| Compound | Space group | Case | Theory | Remark | Result |
|---|---|---|---|---|---|
| MgGeP2 | I-42d | Mo substituting for Ge, 1 in 10 | DFT-HSE06 | - | calculated HOMO-LUMO energy gap ΔE_HL 0.997 eV |
| HfTi2VO8 | Cm | S_O defect (site 2 of 8), 1 in every 32 substituted | DFT-HSE06 | - | calculated HOMO-LUMO energy gap ΔE_HL 2.812 eV; net μ_spin per cell 4 μB; largest single-site spin moment (m_max) 1.012 μB |
| ordered AlP0.2Sb0.8 | R3m | Pb_Al defect (site 1 of 5), 1 in every 20 substituted | DFT (LDA) | doubtful: the moment doesn't fit the electron count, so bands are partly filled on this k-mesh | calculated HOMO-LUMO energy gap ΔE_HL 0.000 eV |
| Hf2TiInN | P4/mmm | Mo substituting for Ti, 1 in 6 | r2SCAN+SOC | - | calculated HOMO-LUMO energy gap ΔE_HL 0.000 eV |
| CaAsSe3 | P1 | Si_As defect (site 1 of 2), 1 in every 6 substituted | DFT-HSE06 | - | calculated HOMO-LUMO energy gap ΔE_HL 1.021 eV; net μ_spin per cell 1 μB; largest single-site spin moment (m_max) 0.202 μB |
| Sr4HfCoO8 | Cmmm | neutral Sr vacancy (site 2 of 2), 28-atom cell | DFT-HSE06 | - | calculated HOMO-LUMO energy gap ΔE_HL 1.571 eV; net μ_spin per cell 4 μB; largest single-site spin moment (m_max) 1.682 μB |
| Ti2VO6 | P42/mnm | neutral v_O defect (site 2 of 2), 36-atom host supercell | HSE03 | - | calculated HOMO-LUMO energy gap ΔE_HL 0.448 eV; net μ_spin per cell 6 μB; largest single-site spin moment (m_max) 1.498 μB |
| Mg3BN3 (magnesium boronitride) | P4/mmm | Mn_B defect, 1 in every 8 substituted | DFT-r2SCAN | - | calculated HOMO-LUMO energy gap ΔE_HL 0.000 eV |
| Cd2HgS2Te | I-4m2 | Bi_Te defect, 1 in every 5 substituted | DFT-PBEsol | doubtful: the moment doesn't fit the electron count, so bands are partly filled on this k-mesh | calculated HOMO-LUMO energy gap ΔE_HL 0.000 eV |
| ordered Sn0.375Ge0.375Si0.25 | Pmm2 | Tl_Sn defect (next to 4 Si), 1 in every 12 substituted | DFT-PBEsol | - | calculated HOMO-LUMO energy gap ΔE_HL 0.000 eV |
| β-mercury(II) sulfide | F-43m | Mn_Hg defect, 1 in every 16 substituted | vdW-DF-cx | - | calculated HOMO-LUMO energy gap ΔE_HL 0.000 eV |
| nevskite (bismuth monoselenide) | P-3m1 | Cd_Bi defect (site 2 of 3), 1 in every 18 substituted | HSE06+D3(BJ) | - | calculated HOMO-LUMO energy gap ΔE_HL 0.000 eV |
| SrAl2P2 | P63/mmc | neutral P vacancy, 40-atom cell | DFT-HSE06 | - | calculated HOMO-LUMO energy gap ΔE_HL 0.000 eV |
| Cu2ZnSnS4 | I-4 | - | vdW-DF3-opt2 | - | calculated HOMO-LUMO energy gap ΔE_HL 0.109 eV |
| ordered In0.5Ga0.5P0.25As0.75 | Fmm2 | neutral In_i defect, 32-atom host supercell | HLE17 | - | calculated HOMO-LUMO energy gap ΔE_HL 0.000 eV |
| orthorhombic InS | Pnnm | W substituting for In, 1 in 16 | DFT-HSE06 | doubtful: the moment doesn't fit the electron count, so bands are partly filled on this k-mesh | calculated HOMO-LUMO energy gap ΔE_HL 0.000 eV; net μ_spin per cell 2.75 μB; largest single-site spin moment (m_max) 1.866 μB |
| ordered In0.75Al0.25As0.5Sb0.5 | P3m1 | Ge_Sb defect (site 2 of 2), 1 in every 8 substituted | DFT-PBEsol | - | calculated HOMO-LUMO energy gap ΔE_HL 0.000 eV |
| KNaZn3O4 | Cm | neutral Zn vacancy (site 3 of 3), 27-atom cell | DD-r2SCANH | - | calculated HOMO-LUMO energy gap ΔE_HL 1.568 eV; net μ_spin per cell 2 μB; largest single-site spin moment (m_max) 0.835 μB |
| Y4Ge7 | P21 | neutral V_Ge defect (site 4 of 4), 44-atom host supercell | SOGGA | - | calculated HOMO-LUMO energy gap ΔE_HL 0.000 eV |
| CsAg3Br6 | P1 | neutral V_Br defect (site 6 of 6), 30-atom host supercell | DFT-r2SCAN | doubtful: a missing or small moment may come from starting with too little spin, or none | calculated HOMO-LUMO energy gap ΔE_HL 0.000 eV |
| ZrReS4 | - | neutral V_S defect (site 2 of 3) in a sheet, 36-atom host supercell | DFT-PBEsol | - | calculated HOMO-LUMO energy gap ΔE_HL 0.000 eV |
| brownmillerite-type C2A | - | Ce_Ca defect, 1 in every 8 substituted | HISS | - | calculated HOMO-LUMO energy gap ΔE_HL 1.317 eV; net μ_spin per cell 2 μB; largest single-site spin moment (m_max) 1.002 μB |
| PbSnSTe | P-1 | - | rev-vdW-DF2 | - | calculated HOMO-LUMO energy gap ΔE_HL 0.078 eV |
| ramsdellite TiO2 | Pnma | Ca substituting for Ti, 12.5% Ca | DFT-HSE06 | - | calculated HOMO-LUMO energy gap ΔE_HL 2.129 eV; net μ_spin per cell 2 μB; largest single-site spin moment (m_max) 0.687 μB |